DFT results

Compound; Symmetry; Method; Result
monoclinic Zn2Sb2O7; #12; Hartree-Fock; "G_Hill 36.39 GPa; Young's modulus E in the Hill approximation 97.25 GPa; polycrystalline Poisson's ratio ν (Hill average) 0.336; v_L (polycrystal) 5.393 km/s; isotropic aggregate V_S 2.680 km/s"
monoclinic Ni2CuAg5; #10; PET-OMat-S (machine-learned potential); "G_Hill 34.48 GPa; Young's modulus E in the Hill approximation 93.72 GPa; maximum zone-centre phonon frequency ω_max of the modelled cell 229.0 cm^-1; mixing enthalpy with respect to R-3m NiCu3 and R-3m NiAg3 52.45 meV atom⁻¹; polycrystalline Poisson's ratio ν (Hill average) 0.359; v_L (polycrystal) 4.003 km/s"